DFT results

We ran r2SCAN on Ce2CoNi2 in C2/m and found that its product of resistivity and electron mean free path along the least favourable axis is 32.9 ×10⁻¹⁶ Ω m² and its degree of spin polarization of the current is 23 %.

We ran r2SCAN on FeY4Zn in #15 and found that its electric field gradient (EFG) V_zz at iron nuclei is -2.71 ×10²¹ V/m², its Fe-site field-gradient asymmetry parameter is 0.39, its electric field gradient (EFG) V_zz at zinc nuclei is 2.21 ×10²¹ V/m², its Zn-site field-gradient asymmetry parameter is 0.81, its abs(C_Q) for Zn is 6.52 MHz and its frequency of the uppermost Zn NQR line is 1.78 MHz.

We ran r2SCAN+rVV10 on C4H12F10N2Th2 in #14 and found that its in-plane electron mass is 17 m_0, its electron DOS mass m_de is 19 m_0, its conduction-band effective DOS at 300 K is 2.1e+21 cm⁻³, its energy separation between the two lowest conduction bands is 0.00 eV, its hole effective mass is 5.3 m_0 and its in-plane effective mass of holes is 12 m_0.

When Ag2GaS4Tl in #82 is calculated with r2SCAN, the electron DOS mass m_de is 0.11 m_0, the conduction-band effective DOS at 300 K is 9.5e+17 cm⁻³, the energy separation between the two lowest conduction bands is 2.69 eV, the hole effective mass is 1.1 m_0, the DOS effective mass m*_DOS (holes) is 1.8 m_0 and the hole effective density of states (Nv) at 300 K is 6e+19 cm⁻³.

When BaNiPaS3 in #63 is calculated with HSE06, the calculated energy gap is 0.59 eV.

When CuGaMnZn in #47 is calculated with r2SCAN, the Drude plasma frequency is 4.73 eV, the rms electron group velocity at E_F is 6.67 ×10⁵ m/s, the electrical resistivity times electron MFP is 15.5 ×10⁻¹⁶ Ω m², the minimum plasma energy ħω_p is 4.20 eV, the maximum plasma frequency is 5.32 eV and the figure of merit ρλ along the optimal transport axis is 12.7 ×10⁻¹⁶ Ω m².

We ran r2SCAN + SOC on C14H17FN2O2S in #4 and found that its r2SCAN+SOC band gap is 3.43 eV.

We ran r2SCAN+U on Ca4CrFe3O10 in #14 and found that its average QTAIM atomic volume of Ca is 11.6 Å^3, its average QTAIM atomic volume of Fe is 9.1 Å^3, its average QTAIM atomic volume of Cr is 7.5 Å^3 and its average QTAIM atomic volume of O is 14.0 Å^3.

We ran r2SCAN on BaSr6Mg6 in Immm and found that its density of states at the Fermi level is 1.03 per eV per atom.

We ran r2SCAN on EuO7Si2Y in #5 and found that its formation energy per atom is -3.33 eV/atom.

We ran r2SCAN+U on Fr2Pu3O8(TeO3)2 in P-1 and found that its cell volume per atom is 20.0 Å3/atom.

We ran r2SCAN+U on KCaPuCl6 in P-31c and found that its depth of the other spin channel's band edge below the valence band maximum is 1.90 eV and its fully spin-polarised energy range at the bottom of the conduction band is 1.67 eV.